[PBEsol] ordered Cs0.5K0.25Rb0.25AuSe in Imm2, #44: hole effective mass (harmonic mean over directions) = 0.769 m_e, Γ-point frequency of the computational cell's topmost phonon branch = 235.2 1/cm, ΔH_mix relative to CsRbAu2Se2 (Amm2) and CsKAu2Se2 (Amm2) = 0.369 meV per atom
[r2SCAN] ordered Zn0.25Cd0.75Te in R3m, #160: hole effective mass (harmonic mean over directions) = 0.221 m_e
[r2SCAN] ordered GaP0.8Sb0.2 in R3m, #160 (remark: doubtful: the gap is so narrow that the bands may be inverted): hole effective mass (harmonic mean over directions) = 0.202 m_e
[PBEsol+D4] Cs3SO4F in P-43m, #215 (remark: doubtful): hole effective mass (harmonic mean over directions) = 2.441 m_e
[r2SCAN+rVV10] Pb2AlNbO6 in P4/mmm, #123: hole effective mass (harmonic mean over directions) = 0.472 m_e
[r2SCAN] CsCuS in P63/mmc: hole effective mass (harmonic mean over directions) = 0.352 m_e
[HISS] ordered SrTi0.5Zr0.5O3 in C2/m, #12 (remark: doubtful): hole effective mass (harmonic mean over directions) = 1.706 m_e
[LDA] Na3HF2 in P-3m1, #164 (remark: doubtful): hole effective mass (harmonic mean over directions) = 1.656 m_e